Computed values

Q: What does rev-vdW-DF2//r2SCAN+rVV10 give for the etch step (*Si)Si(OH)3 + H2O2(g) → *Si(OH) + Si(OH)4(g) (H2O2 breaking the last Si-Si back bond; once the site has reacted with 2 H2O) on slab of Si(110) whose top-layer atoms are each capped with one H (1.25 nm² cell) (remark: r2SCAN+rVV10 missed its lab check on barriers; a lower path may exist)?
A: The activation energy from the adsorbed state is 1.04 eV and the ΔE<sub>TS</sub> vs. isolated reactants is 0.51 eV.